DFT results

formula  symmetry  system  theory  remark  result  observed
Ti3NbCu2  P4/mmm  -  PBEsol  -  mass density 6.743 g/cm^3; avg. NN distance r_NN 2.673 angstrom; lattice parameter a 3.149 angstrom; lattice constant c 9.030 angstrom; mean distance between the copper site and the 14 closest atoms 2.848 angstrom  -
KHS  I4mm  -  r²SCAN  -  mass density 1.583 g/cm^3; avg. NN distance r_NN 1.853 angstrom; lattice parameter a 4.532 angstrom; lattice constant c 7.369 angstrom; mean distance between the potassium site and the 10 closest atoms 3.224 angstrom  KHS (B22, R-3m): density = 1.71 g/cm³
SbAsN2O2  P1  -  r²SCAN  -  mass density 4.095 g/cm^3; avg. NN distance r_NN 1.771 angstrom; average distance between Sb and its 4 nearest neighbours 1.936 angstrom; average distance between As and its 4 nearest neighbours 1.744 angstrom  -
TlNaTeBr4Cl2  C2  -  HSE06  -  mass density 3.781 g/cm^3; avg. NN distance r_NN 2.732 angstrom; lattice parameter a 7.256 angstrom; unit cell dimension b 12.66 angstrom; lattice constant c 7.131 angstrom; lattice parameter β (conventional cell) 91.27 degrees  -
BaCd4La  F-43m  -  r²SCAN  -  mass density 7.192 g/cm^3; avg. NN distance r_NN 3.256 angstrom; lattice parameter a 8.752 angstrom; mean distance between the cadmium site and the 6 closest atoms 3.094 angstrom  -
RbZnCdBO3Cl2  R3  -  HSE06  -  mass density 3.034 g/cm^3; avg. NN distance r_NN 1.964 angstrom; lattice parameter a 5.108 angstrom; lattice constant c 28.56 angstrom; average distance between Zn and its 3 nearest neighbours 1.953 angstrom; average distance between Cd and its 3 nearest neighbours 2.178 angstrom  -
Sc2RuFe  P4/mmm  -  PBEsol  -  mass density 6.598 g/cm^3; avg. NN distance r_NN 2.722 angstrom; lattice parameter a 3.153 angstrom; lattice constant c 6.250 angstrom; mean distance between the iron site and the 8 closest atoms 2.722 angstrom  -
La4Au2O  I4/mmm  -  PBEsol  -  mass density 8.800 g/cm^3; avg. NN distance r_NN 2.652 angstrom; lattice parameter a 4.905 angstrom; lattice constant c 15.14 angstrom; mean distance between the gold site and the 5 closest atoms 3.086 angstrom  -
Pb4SbSe2Br  I4/mmm  -  r²SCAN  -  mass density 7.806 g/cm^3; avg. NN distance r_NN 3.104 angstrom; lattice parameter a 6.320 angstrom; lattice constant c 12.66 angstrom; average distance between Pb and its 6 nearest neighbours 3.163 angstrom  -
TiVN  P4/mmm  -  r²SCAN  -  mass density 5.461 g/cm^3; avg. NN distance r_NN 1.989 angstrom; lattice parameter a 2.982 angstrom; lattice constant c 3.857 angstrom; mean distance between the vanadium site and the 2 closest atoms 1.929 angstrom  -
ZnScAlSSe3  P1  -  r²SCAN  -  mass density 3.762 g/cm^3; avg. NN distance r_NN 2.359 angstrom; lattice parameter a 5.768 angstrom; unit cell dimension b 5.834 angstrom; lattice constant c 6.701 angstrom; mean distance between the aluminum site and the 4 closest atoms 2.359 angstrom  -
Ag2AlGaO4  P-3m1  1 + 1 superlattice  r²SCAN  -  mass density 6.787 g/cm^3; avg. NN distance r_NN 1.995 angstrom; lattice parameter a 2.935 angstrom; lattice constant c 12.35 angstrom; average distance between Al and its 6 nearest neighbours 1.937 angstrom; average distance between Ga and its 6 nearest neighbours 1.981 angstrom  -
GaBN2  Cm  -  r²SCAN  -  mass density 5.299 g/cm^3; avg. NN distance r_NN 1.675 angstrom; lattice parameter a 10.60 angstrom; unit cell dimension b 2.849 angstrom; lattice constant c 5.058 angstrom; lattice parameter β (conventional cell) 117.1 degrees  -
TiMo3  P4/mmm  -  r²SCAN  -  mass density 8.916 g/cm^3; avg. NN distance r_NN 2.728 angstrom; lattice parameter a 4.452 angstrom; lattice constant c 3.154 angstrom; mean distance between the molybdenum site and the 8 closest atoms 2.728 angstrom  -
W3S2Se4  P3m1  -  r2SCAN+rVV10  -  mass density 8.670 g/cm^3; avg. NN distance r_NN 2.487 angstrom; lattice parameter a 3.278 angstrom; lattice constant c 19.18 angstrom; mean distance between the tungsten site and the 6 closest atoms 2.503 angstrom  -
YTiB4  Pmma  2 + 2 superlattice  r²SCAN  -  mass density 4.803 g/cm^3; avg. NN distance r_NN 2.019 angstrom; lattice parameter a 3.148 angstrom; unit cell dimension b 3.560 angstrom; lattice constant c 11.11 angstrom; average distance between Y and its 12 nearest neighbours 2.601 angstrom  -
SrMgAgSi2  I-4m2  -  r²SCAN  -  mass density 4.354 g/cm^3; avg. NN distance r_NN 2.683 angstrom; lattice parameter a 4.376 angstrom; lattice constant c 10.99 angstrom; mean distance between the silver site and the 4 closest atoms 2.692 angstrom  -
LaCu4In  F-43m  +1% biaxial strain in the (001) plane  r²SCAN  -  mass density 8.381 g/cm^3; avg. NN distance r_NN 2.717 angstrom; min. La–1NN distance 3.049 angstrom; d_max from La to its first coordination shell 3.197 angstrom; out-of-plane strain normal to (001) -1.117 %  -
LuIn6GaN8  P3m1  -  r²SCAN  -  mass density 7.139 g/cm^3; avg. NN distance r_NN 2.123 angstrom; lattice parameter a 3.519 angstrom; lattice constant c 22.68 angstrom; mean distance between the lutetium site and the 4 closest atoms 2.168 angstrom  -
InAl3Sb4  R3m  -  r²SCAN  -  mass density 4.598 g/cm^3; avg. NN distance r_NN 2.689 angstrom; lattice parameter a 4.432 angstrom; lattice constant c 43.48 angstrom; mean distance between the antimony site and the 4 closest atoms 2.716 angstrom  -
SrMoIr  P4/nmm  -  r²SCAN  -  mass density 8.594 g/cm^3; avg. NN distance r_NN 2.797 angstrom; lattice parameter a 4.564 angstrom; lattice constant c 6.971 angstrom; mean distance between the molybdenum site and the 4 closest atoms 2.513 angstrom  -
Cs2Rb2BeAs2  R-3m  -  r²SCAN  -  mass density 3.430 g/cm^3; avg. NN distance r_NN 2.974 angstrom; lattice parameter a 5.997 angstrom; lattice constant c 27.77 angstrom; mean shortest distance from As to any other atom 2.074 angstrom  -
Al4GaN5  R-3m  -  r²SCAN  -  mass density 4.860 g/cm^3; avg. NN distance r_NN 2.031 angstrom; lattice parameter a 2.881 angstrom; lattice constant c 35.31 angstrom; mean distance between the aluminum site and the 6 closest atoms 2.028 angstrom  -
Al2B2AsBi3  C2  -  r²SCAN  -  mass density 6.791 g/cm^3; avg. NN distance r_NN 2.322 angstrom; lattice parameter a 12.51 angstrom; unit cell dimension b 5.852 angstrom; lattice constant c 5.801 angstrom; lattice parameter β (conventional cell) 116.4 degrees  -
BaY2Se3  P-3m1  -  PBEsol  -  mass density 5.846 g/cm^3; avg. NN distance r_NN 2.922 angstrom; lattice parameter a 4.145 angstrom; lattice constant c 10.54 angstrom; mean distance between the yttrium site and the 6 closest atoms 2.870 angstrom  -
Rb2YGaBr6  R-3  -  r²SCAN  -  mass density 3.625 g/cm^3; avg. NN distance r_NN 2.955 angstrom; lattice parameter a 8.234 angstrom; lattice constant c 18.94 angstrom; mean distance between the yttrium site and the 6 closest atoms 2.795 angstrom  -
ZrTiZn  I4mm  -  r²SCAN  -  mass density 6.203 g/cm^3; avg. NN distance r_NN 2.803 angstrom; lattice parameter a 3.167 angstrom; lattice constant c 10.91 angstrom; mean distance between the zinc site and the 12 closest atoms 2.948 angstrom  -
BaSbSi  P-6m2  -  r²SCAN  -  mass density 4.956 g/cm^3; avg. NN distance r_NN 3.060 angstrom; lattice parameter a 4.760 angstrom; lattice constant c 4.903 angstrom; mean distance between the antimony site and the 3 closest atoms 2.748 angstrom  -
NbNi4  I4/m  -  r²SCAN  -  mass density 9.259 g/cm^3; avg. NN distance r_NN 2.497 angstrom; lattice parameter a 5.751 angstrom; lattice constant c 3.553 angstrom; mean distance between the nickel site and the 12 closest atoms 2.549 angstrom  -
MnSiO3  Pmma  -  r2SCAN+rVV10  not the ground state  mass density 3.709 g/cm^3; avg. NN distance r_NN 1.709 angstrom; lattice parameter a 8.947 angstrom; unit cell dimension b 2.912 angstrom; lattice constant c 4.503 angstrom; mean distance between the manganese site and the 4 closest atoms 2.034 angstrom  MnSiO3 (rhodonite, triclinic, P-1): density = 3.72 g/cm³
PdGe  P213  -  r²SCAN  -  mass density 9.461 g/cm^3; avg. NN distance r_NN 2.642 angstrom; lattice parameter a 5.009 angstrom; mean distance between the palladium site and the 13 closest atoms 2.874 angstrom  -
KO8  F222  -  PBEsol  -  mass density 2.025 g/cm^3; avg. NN distance r_NN 1.396 angstrom; unit cell dimension b 7.189 angstrom; lattice constant c 10.68 angstrom; mean distance between the potassium site and the 8 closest atoms 2.754 angstrom  -